{"formula": "chalcopyrite ZnSiP2", "sg": "I-42d, no. 122", "case": "under biaxial strain of +0.8% in the (001) plane", "xc": "r2SCAN", "direction-averaged hole mass mh (harmonic mean) [m_0]": 0.285, "strain energy [meV atom⁻¹]": 1.107, "mean in-plane normal stress in the tension-positive convention [GPa]": 1.160, "measured": "unstrained ZnSiP2 (I-42d): hole mass 0.4 m_e"}
{"formula": "rhombohedral Al7As4Sb3", "sg": "R3, no. 146", "xc": "mTASK", "direction-averaged hole mass mh (harmonic mean) [m_0]": 0.291}
{"formula": "triclinic C10H5ClO3", "sg": "P-1, no. 2", "case": "at 6 GPa", "xc": "r2SCAN+D3(BJ)", "remark": "doubtful", "direction-averaged hole mass mh (harmonic mean) [m_0]": 6.690}
{"formula": "monoclinic HgN3", "sg": "P21/c, no. 14", "case": "at 1 GPa", "xc": "optB88-vdW", "direction-averaged hole mass mh (harmonic mean) [m_0]": 0.766}